First-principles data

r2SCAN predicts that an O atom (bonded to 1 In and 2 Ga; 3.79 Å from the defect) at interstitial H (charge +1; as a hydroxyl; nearest metals Zn at 2.3 Å, In at 2.5 Å, Zn at 2.8 Å, In at 2.9 Å and Zn at 3.1 Å) in amorphous phase of InGaZnO$_4$ (270 K/ps quench) (remark: such values missed their lab check; a learned potential made the glass) has a ¹⁷O NMR quadrupolar coupling parameter C_Q of 3.84 MHz and a η (EFG) of 0.66.